Calculated properties

pristine Cu(111), surface Cu atom (bonded to H and 9 Cu, and to O of the adsorbate; 0.2 Å above the adsorbate-free surface's top heavy atom) beside the adsorbed product of the step OH* → O* + H* (earlier: OH is adsorbed alone), θ = 1.14 nm⁻²; RPBE ΔSCF on r²SCAN+rVV10 geometries (remark: the product may have lower forms); core-level Cu 2p3/2 binding energy (from the Fermi level, calibrated to one measured line) 932.50 eV; core-level Cu 2p3/2 binding-energy shift (relative to the substrate's own line) -0.31 eV
a-InGaZnO (In:Ga:Zn = 1:1:2), 13 O atoms (those within 4 Å of the defect) at an O vacancy (charge 0; the missing O was bonded to 1 In and 2 Zn; nearest metals Zn at 1.6 Å, Zn at 1.6 Å, In at 2.1 Å, Zn at 2.8 Å and In at 3.0 Å); r2SCAN (remark: not checked against measurements; a learned potential made the glass); mean initial-state O 1s binding-energy shift (relative to the same atoms without the defect) 0.01 eV
Ga-vacancy defect near the interface of a pseudomorphically strained Al₀.₅Ga₀.₅N epilayer on GaN(0001), 1.6 Å into GaN from interface 2, N-face GaN (0001̄) / Al₀.₅Ga₀.₅N, 4-fold N coordination; HSE06 (remark: one site in one model; a broken-symmetry spin state); net spin moment (charge state +1) 0.00 μB; shortest distance across the vacancy, N-N (charge state +1) 3.58 Å; largest Hirshfeld spin of one atom, on N (charge state +1) 0.76 μB
H-terminated Ge(111) (one H per top Ge) with 0.8 O per nm² adsorbed, removal of one surface atom as GeO(g), cell area 1.25 nm²; HSE06//r²SCAN+rVV10 (remark: not checked against measurements; an upper bound); removal energy (at the easiest site found, with any ligands taken from the surface) 4.22 eV
acid hydrolysis of the Ge–O bond in Ge(OH)₃-OSiH₃ (a cluster model of SiGe oxide) with aqueous H₃O⁺, no further explicit solvent waters, etchant at 1 M, associative pathway; ωB97M-V/SMD//B3LYP-D4 (remark: this method missed its lab check; with so few waters the barrier may be far off); Gibbs energy barrier at 25 °C (largest rise from the reactants or any minimum reached first) 52.1 kJ/mol; log10 of the Eyring rate per bond in s⁻¹ (25 °C, 1 mol/L of etchant) 3.7; log10 of the second-order Eyring rate constant per bond in L mol⁻¹ s⁻¹ (25 °C, dilute limit) 3.9
hexagonal Ti₅Si₃ (space group P6₃/mcm), Be solute, Δμi ≤ 0 and vacancy E_f ≥ 0 as the only bounds on the rich limits, no limits from other compounds; RPBE on r²SCAN geometries (remark: the same calculation in r2SCAN missed its lab check; this route is in doubt); equilibrium activation energy of diffusion by Ti vacancies, from its most stable site (Ti-rich) 6.81 eV; equilibrium activation energy of diffusion by Ti vacancies, from its most stable site (Si-rich) 3.74 eV
hydroxylated (0001) surface of hexagonal La₂O₃ with 10.0 OH groups per nm², surface O atom (bonded to 2 La, and to Al of the adsorbate; 0.1 Å below the adsorbate-free surface's top heavy atom; one of 2 alike) beside the adsorbed product of the step O-H* + O-AlMeCl* → (O)2AlCl* + CH4 (earlier: AlMe2Cl monomer binds at O-H and loses Me as CH4), θ = 0.83 nm⁻²; HSE06 ΔSCF on r²SCAN+rVV10 geometries (remark: its lab check passed, but had no case like this; one of several forms of this termination; the surface is metastable, as it has a lower form; the product may have lower forms; a little less sure, as it converged slowly); core-level O 1s binding energy (from the vacuum level of the adsorbate-free surface, calibrated to one measured line) 532.43 eV
monoclinic HfO2 (space group P21/c), Si on Hf's site next to W on Hf's site, charge 0, spin 1, about C1 symmetry, nucleus: W with 7 O at 2.03 to 2.36 Å, part of the defect and with the most spin; PBEsol on HSE06 geometries; net spin on the atom (in its Voronoi cell) 1.394 electrons
Al(CH₃) + H → Al + CH₄ (all species adsorbed on Rh(100)); harmonic transition-state theory on r²SCAN+rVV10//rev-vdW-DF2 (remark: the same calculation in rev-vdW-DF2 missed its lab check on barriers); log10 of the forward rate constant in s⁻¹ (200 °C, per site at unit coverages) -3.1; log10 of the forward rate constant in s⁻¹ (300 °C, per site at unit coverages) -0.4; log10 of the forward rate constant in s⁻¹ (400 °C, per site at unit coverages) 1.6; log10 of the backward rate constant in s⁻¹ (300 °C, per site at unit coverages) 3.0
wurtzite ZnO (space group P6₃mc), S-vacancy pair (S_O–V_O), charge +1, spin 1/2, about Cs symmetry, nucleus: O with 4 Zn at 1.93 to 2.00 Å, 3.71 Å from the atom with the most spin, mean of 2 alike; HSE06 (remark: this charge is never the stable one); isotropic ¹⁷O hyperfine coupling a -12.8 MHz; axial ¹⁷O hyperfine coupling b (A∥ = a + 2b) -3.44 MHz; quadrupole coupling eQVzz/h of ¹⁷O -0.87 MHz; field-gradient asymmetry η 0.35; net spin on the atom (in its Voronoi cell) 0.022 electrons; net s spin on the atom (in its PAW sphere) 0.002 electrons
Si-Si bond of SiHF-Si on an edge of an H-terminated ten-atom silicon cluster (a (100) surface model), oxidized by H₂O₂ in the presence of HCl in water, 3 additional explicit water molecules, 1 M preassociated etchant, single-step oxidation; LC-ωPBE-D3(BJ)/SMD//B3LYP-D4 (remark: this method missed its lab check); Gibbs energy of the reactant complex relative to the separated reactants (25 °C) 30.0 kJ/mol; Gibbs energy of the transition state relative to the separated reactants (3 Si-O bonds form, Si-Si breaks, O-O breaks and 2 H transfers, 25 °C) 102.1 kJ/mol; Gibbs energy of the product complex relative to the separated reactants (25 °C) -476.5 kJ/mol
aqueous cleavage, by acid hydrolysis with H₃O⁺, of the Zr-O bond of ZrF₃-OSi(OH)₃ in a cluster model of zirconium silicate, reactants plus 3 explicit H2O, etchant conc. 1 M, hydrolysis route; LC-ωPBE-D3(BJ)/SMD//B3LYP-D4 (remark: this method missed its lab check; B3LYP-D4 and ωB97M-V disagree, so the saddle may be misplaced; the metal has fewer neighbors than in many solids, so may react far more easily than its film; the metal may hold too few waters; ωB97M-V's barriers on metals are below measured ones; forms with a further bridge, which can be much lower, were left out); Gibbs energy barrier at 25 °C (largest rise from the reactants or any minimum reached first) 13.9 kJ/mol; log10 of the Eyring rate per bond in s⁻¹ (25 °C, 1 mol/L of etchant) 10.4
V_Ga near the Al₂O₃/In₀.₅Ga₀.₅As(001) interface with As termination, 2.4 Å into the In₀.₅Ga₀.₅As from interface 1, the upper As-terminated (001) face of In₀.₅Ga₀.₅As against Al₂O₃, site bonded to 4 As; HSE06 (remark: one site in one model); net spin moment (charge state 0) 1 μB; shortest distance across the vacancy, As-As (charge state 0) 2.47 Å; largest Hirshfeld spin of one atom, on As (charge state 0) 0.60 μB
gas-phase HF activation by RhCl(CO) through oxidative addition to yield RhHClF(CO); CCSD(T)//ωB97X-D3(BJ) (remark: the same calculation in ωB97M-V missed its lab check on activation energies; its basis overbinds saddles with such heavy atoms, so the barrier is probably too low); activation enthalpy at 298 K (from separated reactants, singlet path) 37.9 kJ/mol
a-InGaZnO (In:Ga:Zn = 3:1:1), O atom (bonded to 4 In; 2.62 Å from the defect) at an O vacancy holding one H (charge +1; as H on metal; the missing O was bonded to 2 In and 2 Zn; nearest metals Zn at 1.5 Å, In at 2.2 Å, In at 2.3 Å, Zn at 2.3 Å and Zn at 3.4 Å); r2SCAN (remark: such values missed their lab check; a learned potential made the glass; the sign means little, as η is near 1); quadrupole coupling C_Q of ¹⁷O 1.55 MHz; field-gradient asymmetry η 0.94
amorphous In-Ga mixed oxide with a molar In-to-Ga ratio of 2:1, In atom (bonded to 5 O; 3.90 Å from the defect) at interstitial H (charge +1; as a hydroxyl; nearest metals Ga at 2.5 Å, In at 2.7 Å, In at 2.8 Å, Ga at 3.1 Å and In at 3.1 Å); r2SCAN (remark: such values missed their lab check, which had only other elements; a learned potential made the glass; includes a lasting rearrangement of the glass); quadrupole coupling C_Q of ¹¹⁵In 178 MHz; field-gradient asymmetry η 0.62
first transition state in the aqueous cleavage of the Si-O bond of Si(OH)3-OH by water (helped by NH4⁺), 3 further explicit waters, etchant at 1 mol/L, associative path; at this point: Si-O forms and H transfer; ωB97M-V/SMD//B3LYP-D4; Si-O Wiberg bond order (bond to the leaving group) 0.66; intrinsic atomic orbital charge on the central Si 1.87 e; intrinsic atomic orbital charge on the leaving O -0.89 e; Si-O Wiberg bond order (forming bond) 0.43
orthorhombic MoN (space group Pnma), bound He–vacancy pair, with the vacancy on the Mo site,; r²SCAN+rVV10 on rescaled r²SCAN geometries (remark: not checked against measurements); log10 of the vacancies per host atom needed to trap half of the He (100 °C) -43.2; log10 of the vacancies per host atom needed to trap half of the He (400 °C) -24.3; log10 of the vacancies per host atom needed to trap half of the He (800 °C) -15.5
cubic W (space group Im3̄m), tungsten interstitial at a 71° mixed dislocation with Burgers vector b = 1/2⟨111⟩, slip vector 1/2⟨111⟩ on (110), line sense along ⟨111⟩, one defect per 8.2 Å of dislocation length; PBEsol; distance of its best site from the core's centre 1.8 Å; excess Voronoi volume of its best site in the clean core 9.0 %
second activated complex formed as water breaks the Ge–Si bond of GeF₃-SiH₃ (a cluster mimicking SiGe) in an aqueous medium, 3 further explicit waters, in pure water, associative path; at this point: Ge-Si breaks and H transfer; B3LYP-D4/C-PCM; Ge-Si distance (bond to the leaving group) 2.639 Å; magnitude of the imaginary frequency 1210 cm-1
amorphous SiO₂ terminated with free OH groups at 1.4 per nm², etch step (*O)SiF3 + HF(g) + NH3(g) → *OH + NH3(g) + SiF4(g) (HF breaking the last Si-O back bond, with NH3 as the proton's relay; once the site has reacted with 2 HF), scission of the 1.59 Å bond at the Si with starting bonds Si-F 1.56, 1.57, 1.58 Å and Si-O 1.59 Å, in-plane cell area 1.45 nm²; r²SCAN+rVV10 (remark: one patch of a glass that a learned potential made; one site of one small amorphous model; the saddle covers only a later part of the step; the surface is metastable, as it has a lower form; so low a frequency is only rough); lower bound on the transition state's imaginary frequency 38 cm-1
oxidative addition reaction Ru(dmbd)(CO)₂ + H₂S → RuH(dmbd)(SH)(CO)₂ in the gas phase, dmbd: 2,3-dimethylbutadiene; PW6B95-D3(BJ)//ωB97X-D3(BJ) (remark: the same calculation in ωB97M-V missed its lab check on transition metals' reaction enthalpies; a species has a lower, rearranged form; the path may end in a higher isomer of the product); reaction enthalpy at 298 K -69.8 kJ/mol
m-ZrO₂, Sn replacing Zr (Sn_Zr), net magnetization 1 μB (q = -1), 0 μB (q = -2); DD-r²SCAN + one-dimensional multiphonon theory with HSE06 coupling (remark: one charge is never the lowest (negative U); from an extrapolated curve; such values missed their lab check badly, and real capture can be far faster); direct multiphonon capture cross-section at 300 K (electron capture at charge -1) 3.3e-16 cm²
one sulfur atom on suspended monolayer 1H-WSe₂ with a single top-side selenium vacancy; rev-vdW-DF2 on r²SCAN+rVV10 geometries (remark: r2SCAN+rVV10 missed the one such barrier measured; bonds of the sheet break open; the atom probably desorbs more easily than it passes; partly strain, at r2SCAN+rVV10's lattice constant); barrier to pass through the sheet from where it lands (from above) 6.75 eV; barrier to pass through the sheet from where it lands (from below) 2.08 eV
zinc telluride ZnTe, K at the Zn position, growth conditions chosen to minimise the dopant's formation energy, chemical potentials of -1.99 eV (K) and -0.96 eV (Zn) referenced to the elements; r²SCAN+rVV10 with HSE06 band edges (remark: not converged with the cell's size; not checked against measurements); formation energy with Fermi level at valence band top (charge +1) 2.02 eV; formation energy with Fermi level at valence band top (charge -1) 2.81 eV; formation energy with Fermi level in mid gap 1.65 eV
near-interface O interstitial at Al₂SiO₅ on GaN(0001), 3.1 Å into the amorphous Al2SiO5 from interface 2, the N face, (000-1), of GaN against Al2SiO5, bonded to 1 Al + 1 O at charge +1, bonded to 1 Al + 1 Si at charge -2; TASK (remark: one site in one model; includes a wider rearrangement of the stack; the defect moves or rebonds away from this site; the same calculation in HSE06 missed its lab check); effective correlation energy U (charge -1) -0.44 eV
periclase (MgO), Nb replacing Mg (Nb_Mg), net magnetization 0 μB (q = +3), 1 μB (q = +2); HISS (remark: this method missed its lab check); transition level above valence band (+3/+2) 3.04 eV; transition level below conduction band (+3/+2) 4.77 eV
a-InGaZnO₄, Zn atom (bonded to 4 O; 3.90 Å from the defect) (the lower in coupling of 2 such) at an O vacancy holding one H (charge -1; as H on metal; the missing O was bonded to 2 In, 1 Ga and 1 Zn; nearest metals In at 1.8 Å, Zn at 1.9 Å, Ga at 2.3 Å, In at 2.6 Å and Zn at 3.0 Å); HSE06 on r²SCAN geometries (remark: such values missed their lab check; a learned potential made the glass; it may ionize in a larger cell; metals trap two of the electrons, and in HSE06 such forms are almost never as stable as charge +1; the sign means little, as η is near 1); quadrupole coupling C_Q of ⁶⁷Zn -23.5 MHz
the aqueous conversion of [Zr(H3SiO4)2(OH)3(H2O)]⁻ (distorted octahedral, singlet, ligand bound by 2 O, protonated at O ×6) to [Zr(H3SiO4)2(OH)3]⁻ (trigonal bipyramidal, singlet, ligand bound by 2 O, protonated at O ×6), balanced by liquid water; ligand, in any protonation state: silicate; LC-ωPBE-D3(BJ)/SMD//B3LYP-D4 with no outer waters (remark: not checked against measurements); standard Gibbs energy change at 25 °C -1.7 kJ/mol
CpH adsorbed on Al/Cu-terminated θ-CuAl2(101); detailed balance with unit sticking on r²SCAN+rVV10//rev-vdW-DF2 (remark: the same calculation in rev-vdW-DF2 missed its lab check on binding energies); log10 of the desorption rate constant in s⁻¹ (200 °C) 8.5; log10 of the desorption rate constant in s⁻¹ (300 °C) 10.1; log10 of the desorption rate constant in s⁻¹ (400 °C) 11.2
elementary step AlI₃* + NiCl₂* → AlClI₃* + NiCl* on Al-terminated Ni₂Al₃(101̄1); r²SCAN+rVV10//rev-vdW-DF2 (remark: the same calculation in rev-vdW-DF2 missed its lab check; further bonds break past the saddle); activation barrier from the separately adsorbed reactants 1.30 eV
RuCl₄ + H₂O₂ → Ru(OOH)Cl₃ + HCl TS (protolysis, gas phase), singlet reaction channel; ωB97X-D3(BJ) (remark: spin-contaminated); Ru-Cl distance (breaking bond) 2.47 Å; Ru-Cl Mayer bond order (breaking bond) 0.59; H-O distance (breaking bond) 1.28 Å; H-O Mayer bond order (breaking bond) 0.37; Ru-O distance (forming bond) 2.03 Å; Ru-O Mayer bond order (forming bond) 0.87